Simulation summary

- Pd6InSb (P4/mmm): hybrid DFT (HSE06) calculated electronic band gap 0.00 eV
- Ga2Se6Zn3 (R3), (10-10) plane strained biaxially by +2%: hybrid DFT (HSE06) calculated electronic band gap 2.15 eV
- CsGdSSe (P2/m): SevenNet-l3i5+D3(BJ) (machine-learned potential) E_f -1.87 eV/atom
- OPb3Sn (Pm-3m): DFT (r2SCAN) density 9.763 g/cm3, mean nearest-neighbor separation 2.733 Å, a-axis length 5.048 Å, average of the 12 shortest interatomic distances from the Sn site 3.570 Å